| Crystal | Symmetry | Functional | Direction-averaged hole mass [m₀] |
|---|---|---|---|
| SrSnF6 | R-3 | r2SCAN, averaged at 300 K, over all directions | 23.78 |
| Al2Ge2TeO10 | P42/mnm | r2SCAN+rVV10, averaged at 300 K | 1.53 |
| LiCuAl2S4 (lithium copper aluminum sulfide) | I-4, No. 82 | r2SCAN, averaged at 300 K, over all directions | 5.85 |
| Dy3CdO2(BH4)2Br4F | P3, No. 143 | r2SCAN+rVV10, averaged at 300 K | 4.36 |